Computed values

Calculations on HfIr6Al5 (No. 71) with r2SCAN yield a second-order elastic constant C44 of 124 GPa, a second-order elastic constant C55 of 166 GPa and a second-order elastic constant C66 of 128 GPa.
Calculations on MgFeO(PO4) (No. 9) with r2SCAN+U yield a second-order elastic constant C11 of 168 GPa, a second-order elastic constant C12 of 78.2 GPa, a second-order elastic constant C13 of 64.7 GPa, a second-order elastic constant C22 of 264 GPa, a second-order elastic constant C23 of 105 GPa and a second-order elastic constant C33 of 199 GPa.
With r2SCAN, we obtain for Ir3Zn2Ga2 (No. 166) a second-order elastic constant C11 of 298 GPa, a second-order elastic constant C12 of 169 GPa, a second-order elastic constant C13 of 122 GPa, a second-order elastic constant C33 of 279 GPa, a second-order elastic constant C44 of 36.6 GPa and a second-order elastic constant C14 of 1.7 GPa.
With r2SCAN, we obtain for ZrTi3Ru2 (No. 123) a second-order elastic constant C11 of 334 GPa, a second-order elastic constant C12 of 84.7 GPa, a second-order elastic constant C13 of 96.3 GPa, a second-order elastic constant C33 of 231 GPa, a second-order elastic constant C44 of 77.5 GPa and a second-order elastic constant C66 of 65.8 GPa.
Calculations on FeAsSe (No. 14) with r2SCAN yield a second-order elastic constant C11 of 294 GPa, a second-order elastic constant C12 of 54.6 GPa, a second-order elastic constant C13 of 57.5 GPa, a second-order elastic constant C22 of 331 GPa, a second-order elastic constant C23 of 44.0 GPa and a second-order elastic constant C33 of 294 GPa.
Calculations on CrSiF6·4H2O (No. 14) with r2SCAN+U+rVV10 yield a second-order elastic constant C11 of 35.4 GPa, a second-order elastic constant C12 of 16.1 GPa, a second-order elastic constant C13 of 29.9 GPa, a second-order elastic constant C22 of 78.0 GPa, a second-order elastic constant C23 of 16.2 GPa and a second-order elastic constant C33 of 47.8 GPa.
With r2SCAN, we obtain for ScMgZr6 (No. 38) a second-order elastic constant C44 of 40.7 GPa, a second-order elastic constant C55 of 35.2 GPa and a second-order elastic constant C66 of 36.4 GPa.
With r2SCAN, we obtain for MoRh6Zn5 (No. 65) a second-order elastic constant C44 of 104 GPa, a second-order elastic constant C55 of 104 GPa and a second-order elastic constant C66 of 47.5 GPa.